Computed values

Br-loss channel forming SbCl⁻ in DEA to gaseous SbClBr by r²SCAN-D4//ωB97X-D3(BJ) (remark: not checked against measurements) -> thermochemical threshold energy at 0 K 1.32 eV
dipolar dissociation (DD) channel e⁻ + VOBr₃ → O⁻ + [VBr₃]⁺ + e⁻ (gas phase) by r²SCAN-D4//ωB97X-D3(BJ) (remark: not checked against measurements) -> thermochemical threshold energy at 0 K 13.18 eV